Simulation summary

With ωB97M-V//ωB97X-D3(BJ), we obtain for the homogeneous gas reaction NiCl₂ + SiF₂ → Ni(SiClF₂)Cl (bond insertion) an Eckart-barrier tunnelling transmission coefficient at 100 °C for the highest saddle point along the triplet reaction path of 1, an Eckart-barrier tunnelling transmission coefficient at 200 °C for the highest saddle point along the triplet reaction path of 1, an Eckart-barrier tunnelling transmission coefficient at 300 °C for the highest saddle point along the triplet reaction path of 1 and an Eckart-barrier tunnelling transmission coefficient at 400 °C for the highest saddle point along the triplet reaction path of 1.

With DFT-r2SCAN, we obtain for cleavage through a sheet of Bi on Cu sites in the (111) plane of Cu (space group Fm-3m) (6.03 Bi per nm² or 1 per 3 primitive cells of the plane, neutral cell, cut between atomic planes 2.06 Å apart) (remark: the guests by themselves already part the crystal) a cleavage stress σ at an opening of 2.2 Å (unrelaxed) of 1.66 GPa.

With ωB97M-V/SMD//B3LYP-D4, we obtain for the first intermediate in the aqueous cleavage of the Si-O bond of Si(NH2)(OH)2-OSiH3 (a cluster model of silicon oxynitride) by H2F3⁻ (3 further explicit waters, etchant at 1 mol/L, associative path; at this point: adduct) a Wiberg bond order (WBO) of the silicon–oxygen bond to the leaving group of 0.66, an IAO charge on the central Si atom of 1.89 e, a leaving O atom charge (IAO) of -1.03 e and a new-bond Si–F Wiberg index of 0.50.

With r2SCAN with a full core hole, we obtain for an O atom (neighbours Ga at 1.82 Å (which has 4 O), In at 2.13 Å (6 O), In at 2.19 Å (6 O); 3.36 Å from the defect) at an O vacancy (charge +2; the missing O was bonded to 1 In and 2 Ga; nearest metals In at 2.3 Å, Ga at 2.3 Å, Ga at 2.4 Å, In at 2.9 Å and In at 3.4 Å) in amorphous InGaZnO_x (In/Ga/Zn molar ratio 3/2/1) (broadening width 1 eV, energies corrected to reproduce the experimental peak in ZnO) (remark: such values missed their lab check; a learned potential made the glass; includes a lasting rearrangement of the glass) a location of the 5th of 5 maxima in the O K-edge absorption cross-section of 544.5 eV.

With DFT-r2SCAN, we obtain for an O atom (bonded to 2 Ga and 2 Zn; 3.71 Å from the defect) at interstitial H (charge +1; as a hydroxyl; nearest metals Ga at 2.4 Å, Ga at 2.5 Å, Zn at 2.6 Å, Zn at 2.7 Å and Ga at 2.9 Å) in amorphous InGaZnO_x (In/Ga/Zn molar ratio 1/3/6) (remark: such values missed their lab check; a learned potential made the glass) an oxygen-17 quadrupolar coupling C_Q of 3.85 MHz and a quadrupolar asymmetry of 0.49.

Calculations on a freestanding 0.21 nm thick membrane with (100) surface orientation, made of Mo₂N (space group I4₁/amd) (1-atom-thick layer) with RPBE on rescaled r2SCAN geometries (remark: this method missed its lab check on elements' work functions) yield a Φ of 4.60 eV.

With PBEsol on r2SCAN geometries, we obtain for Li on the Zr site in ZrB₂ (space group P6/mmm) (remark: not checked against measurements; may not be converged with the cell's size) a heat of solution of lithium (references: bulk Li and bulk Zr) of 3.29 eV.

With LC-ωPBE-D3(BJ)/SMD//B3LYP-D4 with no outer waters, we obtain for the aqueous equilibrium [Ag(H2O)5]⁺ + C10H12N2O8⁴⁻ ⇌ [Ag(C10H12N2O8)(H2O)]³⁻ + 4 H2O (ligand, in any protonation state: ethylenediaminetetraacetate) (remark: the same calculation in ωB97M-V/SMD missed its lab check; the method's mean absolute error on like measurements is 10.4 log units; a structure keeps a stray imaginary mode) a common logarithm of the equilibrium binding constant at 25 °C of 22.9.

Calculations on F on O's site next to Mg on Al's site in rhombohedral LaAlO3 (space group R-3c) (in its lowest form at each charge) with DFT-HSE06 (remark: rough, as the host's stress is far from linear; not checked against measurements) yield a change in defect formation energy at -1.5% volumetric strain under hydrostatic deformation, charge state 0 of 131 meV, a change in defect formation energy at +1.5% volumetric strain under hydrostatic deformation, charge state 0 of -132 meV, a formation energy at +2% (001) biaxial strain relative to the unstrained crystal, q = 0 of -314 meV, a ΔE_form (-1% strain, uniaxial stress ∥ [100], q = 0, most stable orientation) of 16 meV and a ΔE_form (+1% strain, uniaxial stress ∥ [100], q = 0, most stable orientation) of -48 meV.

Calculations on cyclo[C(CH₃)(SiI)CHCHCHCH](ads) → cyclo[C(CH₃)(Si)CHCHCHCH](ads) + I(ads) on Si-terminated HfSi(210) (axis convention b < c < a) with optB88-vdW//rev-vdW-DF2 (remark: not checked against measurements) yield a surface reaction energy ΔE, each adsorbate in its own cell of 0.21 eV.

With r2SCAN+rVV10//rev-vdW-DF2, we obtain for Ir(CH₂CHCH₂)(CO)₃ adsorbed on Ir(211) already carrying 7.7 CO adsorbates per square nanometre (1.82 nm² of surface per periodic cell) (remark: the same calculation in rev-vdW-DF2 missed its lab check on clean surfaces; an adsorbed state may be short-lived; it may split as it lands) an adsorption energy (negative values indicate binding) of -3.43 eV and a shift in adsorption energy vs. the clean surface (positive if weaker) of 1.28 eV.

Calculations on the band of the bend of OH bonded to two Zr (the highest in wavenumber of 4 such; 4 modes per cell) on hydroxylated m-ZrO₂(001) with 7.5 bridging OH/nm² (cell covering 1.1 square nanometres) with HSE06-D3(BJ) (remark: not checked against measurements) yield an integrated IR absorption intensity per cell, polarised along the surface normal of 10 km/mol.

With HSE06-D3(BJ)//r2SCAN+rVV10, we obtain for the reaction Ga(CH3)2* + H* → GaCH3* + CH4(g) (elimination from an adsorbed fragment; the group's CH3 leaves with the other site's H, and its Ga atom bonds to that site) at neighbouring atoms of two dimers in one row (Si-Ga(CH3)2 and Si-H) on otherwise H-terminated Si(001)-(2×1) (calculated in a cell of 2.36 square nanometers) (remark: not checked against measurements) a reaction energy to the separated products of 0.44 eV, a surface reaction energy before desorption of the gaseous product of 0.29 eV and a volatile by-product desorption energy of 0.15 eV.

With r2SCAN+rVV10, we obtain for partially Cl-substituted Ge(111):H (one H per top Ge atom, 7.2 H nm⁻² exchanged for Cl) (simulation cell with a 1.25 nm² cross-section parallel to the surface) (remark: this method missed its lab check on level shifts) a highest occupied state of the slab's upper half relative to the vacuum level of -6.14 eV and a vacuum-referenced CBM projected on the upper half of the slab of -5.44 eV.

With DFT-r2SCAN, we obtain for a Ga atom (bonded to 5 O; 3.15 Å from the defect) at an O vacancy holding one H (charge -1; as H on metal; the missing O was bonded to 1 In and 2 Ga; nearest metals Ga at 1.6 Å, In at 1.7 Å, Ga at 2.1 Å, Ga at 3.2 Å and Ga at 3.8 Å) in amorphous ternary oxide containing indium and gallium in a mole ratio of 1 to 2 (remark: not checked against measurements; a learned potential made the glass; metals trap two of the electrons, and in HSE06 such forms are almost never as stable as charge +1; without the cell's charged background, about 0.2 eV higher per unit of positive charge; with the core hole its sign may differ) an initial-state Ga 1s binding energy relative to the average for gallium in the defect-free film of -0.24 eV and a Ga 1s binding energy shift in the initial-state approximation, relative to the same atom without the defect of 0.02 eV.

Calculations on polar orthorhombic (Pca21) ZrO2 with La on 3.12% of the cation sites, Sc on 3.12% of the cation sites and compensating vacancies on 1.56% of the O sites (stress-free, one quasi-random Zr30LaScO63 cell) with DFT-PBEsol yield a mean static dielectric constant at fixed strain of 26.9, a static dielectric constant along the long a axis at fixed strain of 23.2, a constant-strain static dielectric constant, b-axis component of 28.3 and a static relative permittivity εr along the polar c-axis at constant strain of 29.1.

Calculations on an O atom (bonded to 3 In and 1 Zn; 2.70 Å from the defect) at interstitial H (charge -1; as H on metal; nearest metals Zn at 1.8 Å, In at 2.0 Å, In at 2.1 Å, Zn at 2.9 Å and Zn at 2.9 Å) in amorphous ternary oxide containing indium and zinc in a mole ratio of 1 to 2 with LAK on r2SCAN geometries (remark: such values missed their lab check; a learned potential made the glass; usually not the lowest form at this charge; includes a lasting rearrangement of the glass) yield an oxygen-17 quadrupolar coupling C_Q of 2.71 MHz.

With r2SCAN+rVV10, we obtain for the reaction AsH3(g) → AsH2* + H* (dissociative adsorption; AsH2 goes to the In atom and H to the As atom) at two bonded surface atoms (bare In and bare As) on InAs(110) clean surface (cell cross-section 1.57 nm² parallel to the surface) a TS distance between the As and In atoms that become bonded of 2.68 Å, a TS distance between the H and As atoms that become bonded of 1.76 Å, a TS bond length of the As–H bond that is cleaved of 1.88 Å and a lower bound on ν‡ (imaginary mode, absolute value) of 771 cm^-1.

Calculations on the band of the wag of NH2 bonded to Hf and Si (mixed with the twist of NH2 bonded to Hf and Si; the higher in wavenumber of 2 such; one mode per cell) at the reacting site before the step N-HfCl(NH2)2* + NH3 → N-Hf(NH2)3* + HCl (earlier: HfCl4 binds at N-H and loses Cl as HCl, then NH3 replaces the grafted group's Cl with NH2, releasing HCl (twice)) on β-Si₃N₄(0001) with 6.0 NH₂/nm² and 6.0 NH/nm² (cell covering 1.5 square nanometres) with DFT-PBEsol (remark: not checked against measurements) yield an integrated IR absorption intensity per cell, polarised along the surface normal of 19 km/mol.

Calculations on Ba on Sb's site in stibnite Sb2S3 (space group Pnma) (on the 4c site with 6 S neighbours at a mean 2.84 Å, with the pure elements as reservoirs) with rev-vdW-DF2 with HSE06 band edges (remark: not checked against measurements) yield a formation energy for EF in the middle of the band gap of -3.74 eV and a favoured charge state with the Fermi energy at the middle of the band gap of -1 e.

Calculations on solid Fe(C5H4SiMe3)2 (C5H4SiMe3 has SMILES C[Si](C)(C)c1cc[cH-]c1) (molecular crystal, space group P21/c, Z = 2 in the primitive cell) with rev-vdW-DF2 (remark: this method missed its lab check on differences between like compounds; probably too high, as the crystal has no thermal expansion or disorder) yield a solid-to-vapor entropy change at 1 bar and 298 K of 247 J/(mol K).

With DFT-r2SCAN, we obtain for migration of the Li interstitial in W (space group Pm-3n) (remark: not checked against measurements) a solution energy at the highest saddle point, relative to bulk Li of 5.68 eV.

Calculations on wurtzite Al₀.₇₅Y₀.₂₅N(0001) sandwiched between short-circuited Zr-terminated ZrB₂(0001) electrodes (single-domain ordered alloy film of 8 cation planes, less abundant cation in zigzag chains, atomically sharp contacts to AlB₂-type ZrB₂ strained to the film) with spin-polarized r2SCAN+rVV10 on geometries relaxed without spin (remark: the same calculation in r2SCAN+rVV10 missed its lab check; the electrode is strained by up to 5.6%; carriers spilled into the film in r2SCAN+rVV10, so barriers and fields reflect a pinned band edge, not the interface; includes any change in the interface's bonding) yield a change in the interfacial barrier EC − EF on ferroelectric switching (P away from minus toward the electrode) of -2.23 eV.

Calculations on a Si atom (bonded to 2 O at 1.66 to 1.75 Å, 1 N at 1.90 Å and 1 Ti at 2.57 Å; 3.4 Å from the defect's centre; 2.0 Å into the amorphous SiO2 from the electrode's outer plane) at F on O's site (2.0 Å into the amorphous SiO2 from the electrode's outer plane) in a stack of TiN(001)/amorphous SiO₂/TiN(001) with an excess of 1.7 O atoms nm⁻² with r2SCAN ΔSCF (remark: atoms' shifts narrowly missed their lab check; one small model of the interface; the shift's zero is unsure by a few tenths of an eV; the frozen core made Si's shifts 12% too large in test molecules) yield a Si 2p core-level shift (CLS) referenced to the average binding energy 3 to 5.5 Å from the metal in amorphous SiO₂ with the defect absent of -2.24 eV.

Calculations on SiH₃N(CH₃)₂/C54-TiSi₂(111) (Si termination, Cl precoverage 10.3 nm⁻²) (1.36 nm² of surface per periodic cell) with RPBE//rev-vdW-DF2 (remark: the same calculation in rev-vdW-DF2 missed its lab check on clean surfaces; the surface itself rearranges; the layer rearranges into a lower form than its reference; it may split as it lands; an adsorbed state may be short-lived; the layer has a lower arrangement that the search missed; may include a further rebuilding of the surface; it binds differently on the clean surface) yield a shift in adsorption energy vs. the clean surface (positive if weaker) of 0.53 eV.

With HSE06 ΔSCF on r2SCAN geometries, we obtain for an O atom (neighbours Ga at 1.82 Å (which has 4 O), Ga at 1.86 Å (4 O), Ga at 2.13 Å (5 O); 3.87 Å from the defect) at an O vacancy holding one H (charge -1; as H on metal; the missing O was bonded to 3 Ga; nearest metals Ga at 1.7 Å, Ga at 1.9 Å, Ga at 2.1 Å, Ga at 3.1 Å and Ga at 3.3 Å) in amorphous Ga₂O₃ (remark: not checked against measurements; a learned potential made the glass; metals trap two of the electrons; includes a lasting rearrangement of the glass; without the cell's charged background, about 0.2 eV higher per unit of positive charge) an O 1s XPS binding energy shift vs. the mean over O atoms in the defect-free film of -0.01 eV.

Calculations on a free-standing (111) film of 6 cation layers cut from polar orthorhombic (Pca21) Hf0.5Zr0.5O2 (polar axis c, Hf and Zr in alternate planes, with 1 × (OH⁻ added on the positive face and H⁺ added on the negative face), doped with 1 Si for Hf per 45 Å² cell, dopants in the outermost cation layer at the polarization's negative face) with PBEsol on r2SCAN+rVV10 geometries (remark: not checked against measurements; includes a lasting rearrangement of the host; sensitive to the arrangement of H) yield a doping-induced change in the vacuum level difference (positive polar surface minus negative polar surface) of -0.87 eV.

With DFT-HSE06, we obtain for an H interstitial near the HfO₂/GaAs(110) interface (0.0 Å into the GaAs from interface 2, the lower (110) face of GaAs against HfO2, bonded to 1 H at charge +1, bonded to 1 Hf at charge -1) (remark: one site in one model; shallow levels aren't counted; the defect moves or rebonds away from this site) a stable charge state q at EF = EV (GaAs) of 1 e and a stable charge state at the CBM of GaAs of -1 e.

Calculations on an O atom (bonded to 3 In and 1 Ga at 1.88 to 2.36 Å) (the higher in coupling of 2 such) in amorphous ternary oxide containing indium and gallium in a mole ratio of 1 to 1 (quenched structure 7, no defects) with HSE06 on r2SCAN geometries (remark: such values missed their lab check; a learned potential made the glass) yield an oxygen-17 quadrupolar coupling C_Q of 4.04 MHz.

Calculations on the product complex (PC) for the ligand exchange MoO₂I₂(g) + TiCl₄(g) → MoO₂ClI(g) + TiCl₃I(g) (S = 0) with r2SCAN-D4//ωB97X-D3(BJ) (remark: not checked against measurements) yield a ΔH_298 with respect to the isolated reactants of 10.0 kJ mol⁻¹.

Calculations on the Pd adatom on PdSi(100) (MnP-type, Si-terminated) (bulk-terminated surface) with DFT-r2SCAN (remark: not checked against measurements; its lowest form is Pd on Si's site plus Si adatom; a lower path may exist; a lower form of the defect may exist; may not be converged with the cell's size; another, rearranged cut of this plane is lower; this ideal face wouldn't be stable in equilibrium) yield a harmonic TST attempt frequency for the hop across [010] of 9.6 THz and a size of the imaginary frequency along the reaction coordinate at the transition state, jump across [010] of 1.0 THz.

Calculations on the reaction Ti(N(CH3)2)2Cl2* → Ti(CH3NCH2)(N(CH3)2)Cl2* + H* on Al-terminated Al3Ti(110) precovered with 17.1 H per nm² (1.4 nm² of surface per periodic cell) with harmonic transition-state theory on RPBE//rev-vdW-DF2 (remark: the layer rearranges into a higher form than its reference, and a lower one may exist; the barrier may be far too high, as the path may not begin at the reactant's lowest pose; the search may have missed a lower arrangement of the layer; the barrier may be too low, as DFT didn't follow the whole path; may be too fast, as any rise to the separated fragments isn't counted; the reactant is unbound in this method, so this means little) yield a log10 kf(200 °C) in s⁻¹ of -0.7, a log10 kf(300 °C) in s⁻¹ of 1.6 and a log10 kf(400 °C) in s⁻¹ of 3.3.